Calculated properties

baddeleyite-type TaNO, ε_[100] = +2%, uniaxial
functional: PBE
d_max from O to its first coordination shell: 2.157 Å
mean strain normal to the load axis: -0.509 %

Au1 C1 Sr2 (Cmcm, orthorhombic)
functional: r2SCAN
ΔHf: 0.12 eV atom⁻¹